{"formula": "SrB2S4", "sg": "R-3", "xc": "GGA-PBEsol", "m_e* [m0]": 1.20}
{"formula": "Al2SSeTe", "sg": "P1, #1", "case": "P1 configuration, 62% heteroatomic pairs", "xc": "MS2", "m_e* [m0]": 0.42}